Computed values

N on S's site in AgCu2PS4 (Pmn21) (site 2a at 0 0.13 0.59) was studied in r²SCAN with HSE06 band edges (remark: further charges may be stable), where its unpaired-electron count n_unp at a net charge of 0 equals 1 and its unpaired-electron count n_unp at a net charge of -1 equals 0.00.
Within r²SCAN with HSE06 band edges, a fluorine self-interstitial (Fᵢ) in F₂Sr₂Te (I4/mmm) is found to have an unpaired-electron count n_unp at a net charge of +1 of 0.00, an unpaired-electron count n_unp at a net charge of 0 of 1 and an unpaired-electron count n_unp at a net charge of -1 of 0.00.
A radium self-interstitial (Raᵢ) in Ra₂Se₃Sr (P-3m1) was studied in r²SCAN+rVV10 with HSE06 band edges, where its unpaired-electron count n_unp at a net charge of +2 equals 0.00 and its unpaired-electron count n_unp at a net charge of +1 equals 1.
A sulfur antisite on the zinc site (S_Zn) in Cd₂S₃Zn (Imm2) was studied in r²SCAN with HSE06 band edges, where its unpaired-electron count n_unp at a net charge of +2 equals 0.00, its unpaired-electron count n_unp at a net charge of +1 equals 1, its unpaired-electron count n_unp at a net charge of 0 equals 0.00, its unpaired-electron count n_unp at a net charge of -1 equals 1 and its unpaired-electron count n_unp at a net charge of -2 equals 0.00.